Simulation summary

| Formula | Space group | Case | Method | Result |
|---|---|---|---|---|
| Bi$_3$Sb$_6$Sn | R3m | - | DFT (PBEsol) | room-temperature resistivity 27 micro-ohm cm |
| AlHfO$_6$Ta | P2$_1$/c | - | r2SCAN meta-GGA | rigidity modulus 85 GPa; elastic modulus 215 GPa |
| ordered Hg$_{0.5}$Zn$_{0.5}$Te | R3m | temperature: 600, bands: hse06, carriers: holes, doping: 19 | AMSET without the carriers' screening of phonons (r2SCAN's bands fitted to HSE06's, with spin-orbit coupling) | Seebeck coefficient calculated with AMSET at 600 K and a hole concentration of 10¹⁹ cm⁻³ 292 μV K⁻¹; maximum p-type power factor at 600 K from AMSET 11.5 μW/(cm K²); (S²σ)_max for hole doping along the highest-PF axis (AMSET, T = 600 K) 13.5 μW/(cm K²); AMSET p-type PF_best/PF_worst at 600 K and the optimal doping for the best axis 1.8; maximum p-type thermoelectric figure of merit at 600 K (assumed κ$_L$) 0.38 |
| AsSbSe$_3$ | C2 | - | r2SCAN+rVV10 | ρ 5.19 g/cc; E$_{compound}$ − E$_{competing}$ phases 24 meV per atom; E$_{coh}$ 2.98 eV/atom |